First-principles data

Compound & System & Theory & Remark & Impurity segregation energy at the most favourable site with respect to a substitutional lattice site in bulk CoSi2 (negative = exothermic) [eV] \\
\hline
P substituting for Si at the Σ9 (221)[1-10] symmetric tilt grain boundary in fluorite CoSi2 & one solute atom per 1.27 nm² & GGA-PBEsol & not checked against measurements & -0.30 \\